Computed values

crystal	symmetry	case	method	remark	result
formation of the loosely bound complex CF2ClCF2⁻ and a free F atom by DEA to C2F5Cl in the gas phase	-	parent molecule: chloropentafluoroethane	B2GP-PLYP-D3(BJ)//ωB97X-D3(BJ)	not checked against measurements	minimum energy thermochemically required for the reaction at 0 K 2.75 eV
transition state of the gas-phase reaction HfCp2Cl2 + HOSiH2OSiH2OH → Hf(OSiH2OSiH2OH)CpCl2 + CpH	-	singlet path; second reactant: a molecular model of a pair of neighbouring silanols; surface modeled: silica	ωB97X-D3(BJ)	-	imaginary frequency magnitude 1248 1/cm; total Hirshfeld charge of the reactant 1 fragment 0.15 e
unimolecular decomposition of FeCl(CO)3(g) to Fe(CO)3(g) and Cl(g)	-	-	B2GP-PLYP-D3(BJ)//ωB97X-D3(BJ)	not checked against measurements; a ground state's spin is unsure; spin-contaminated	bond strength (BDE, 0 K) 3.55 eV
molybdenum incorporated at one lattice site of the silicon plane that terminates the (112) surface of tetragonal MoSi2	-	-	RPBE on rescaled rev-vdW-DF2 geometries	the same calculation in rev-vdW-DF2 missed its lab check on pure metals	Mo_Si defect formation energy with chemical potentials from solid Mo and solid Si 1.96 eV; seg. energy (ref. like site at depth 4.4 Å, negative favors this site) -0.23 eV
planar-constrained hexagonal h-AlN with 4.17% of the cations replaced by La	-	relaxed lattice parameters and positions (zero stress), one Al46La2N48 SQS, no configurational averaging	r2SCAN+rVV10	the same calculation in HSE06 missed its lab check	calculated energy gap (counting any defect levels) 3.38 eV
BH2 adsorbed on Ru(0001) with an Cl precoverage of 5.9 nm⁻²	-	slab area 1.02 × 10⁻¹⁴ cm² per cell	rev-vdW-DF2	-	shortest B–Ru bond length between adsorbate and surface 2.12 angstrom; shortest H–Ru bond length between adsorbate and surface 1.72 angstrom; longest B-H bond length in the adsorbate 1.40 angstrom
gas-phase reaction BF3(SMe2) → BF3 + Me2S	-	-	CCSD(T)//PBE0-D3(BJ)	-	reaction enthalpy for bond cleavage at 298 K 35.7 kJ mol⁻¹
CH3CH* fragmentation step giving CH3* + CH* on an Ir(111) slab	-	-	rev-vdW-DF2	not checked against measurements	reaction energy at infinite separation of the adsorbed species -0.47 eV
CCCCC dissociation into CCC and C2 on the Ni-terminated (100) surface of δ-Ni2Si (lattice axes b < a < c)	-	-	rev-vdW-DF2	not checked against measurements	reaction energy at infinite separation of the adsorbed species 0.33 eV
CH2CHC(a) → CHCHC(a) + H(a) on the Si-terminated (111) face of TiSi2, Strukturbericht C54	-	-	harmonic transition-state theory on rev-vdW-DF2	this method missed its lab check on barriers	log10 k_fwd (s⁻¹) at 200 °C 6.0; log10 k_fwd (s⁻¹) at 300 °C 7.3; log10 k_fwd (s⁻¹) at 400 °C 8.1; log₁₀(k_−1/s⁻¹), reverse step, per site with θ = 1 for each reacting adsorbate, T = 300 °C 6.1
amorphous In-Ga-Zn oxide (In:Ga:Zn = 5:1:6)	-	H on metal at an O vacancy holding one H (charge +1)	HSE06 on r2SCAN geometries	such values missed their lab check, which had only other elements; a learned potential made the glass; some sites include a lasting rearrangement of the glass	arithmetic mean of the ²H C_Q magnitudes at 12 sites 0.056 MHz; ²H C_Q magnitude (min. of 12 sites) 0.036 MHz; largest absolute ²H quadrupole coupling constant C_Q among 12 sites 0.082 MHz; ²H NQCC (C_Q) magnitude scatter (1σ, N = 12 sites) 0.013 MHz
InGaZnO4	P2/m	Os on Ga's site, Ga and Zn ordered in rows, charge +3, spin 1, about Cs symmetry, nucleus: O with 1 Os at 1.80 Å, 1 Ga at 2.10 Å and 1 Zn at 2.19 Å, 1.8 Å from the atom with the most spin, mean of 2 alike	HSE06 hybrid DFT	-	¹⁷O A_iso -7.52 MHz; ¹⁷O anisotropic hfi parameter (A∥ − a)/2 -14.0 MHz; ¹⁷O quadrupole coupling constant 6.44 MHz; EFG asymmetry parameter η 0.65; local spin population from Voronoi analysis 0.149 electrons; s-orbital spin population in the atom's PAW sphere 0.002 electrons
cubic tantalum nitride	Fm-3m	under uniaxial tension along [100], all other stress components relaxed	r2SCAN meta-GGA	in r2SCAN the structure is unstable, or nearly so, even before it's strained	deformation energy ΔE at 1% strain in tension 2.3 meV/atom; deformation energy ΔE at 2.5% strain in tension 13.1 meV/atom; deformation energy ΔE at 5% strain in tension 45.0 meV/atom; deformation energy ΔE at 7.5% strain in tension 85.2 meV/atom; deformation energy ΔE at 10% strain in tension 128.5 meV/atom; deformation energy ΔE at 11.6% strain in tension 157.1 meV/atom
CH3CH(CH3)NCHCNCH(CH3)CH3 adsorbed on the Co/Si-terminated CoSi(100) surface	-	-	rev-vdW-DF2	-	shortest N–Si bond length between adsorbate and surface 1.81 angstrom; shortest C–Co bond length between adsorbate and surface 1.94 angstrom; shortest N–Co bond length between adsorbate and surface 2.02 angstrom; length of the longest C-C bond within the adsorbed species 1.53 angstrom; longest C-N bond length in the adsorbate 1.49 angstrom
4H-silicon carbide	-	Pd atom occupying a Si lattice site, at the 2b Wyckoff position with 4 C nearest neighbours, average distance 1.89 Å	r2SCAN with HSE06 band edges	less sure for a partly filled d or f shell; the host's gap may be too narrow	double acceptor level (−1/−2) above Ev 2.75 eV; double acceptor level (−1/−2) below Ec 0.39 eV
amorphous InZnO_x (In/Zn = 1/2)	-	O atom (bonded to 1 In and 3 Zn; 3.20 Å from the defect) at interstitial H (charge -1; as a hydroxyl; nearest metals Zn at 2.3 Å, Zn at 2.6 Å, Zn at 2.6 Å, Zn at 2.6 Å and Zn at 2.7 Å)	r2SCAN meta-GGA	not checked against measurements; a learned potential made the glass; it may ionize in a larger cell; metals trap two of the electrons, and in HSE06 such forms are almost never as stable as charge +1; without the cell's charged background, about 0.2 eV higher per unit of positive charge; with the core hole its sign may differ	initial-state contribution to the O 1s binding energy shift from the average over O atoms in the defect-free film -0.13 eV; initial-state chemical shift of the O 1s XPS binding energy from the same atom's defect-free value -0.60 eV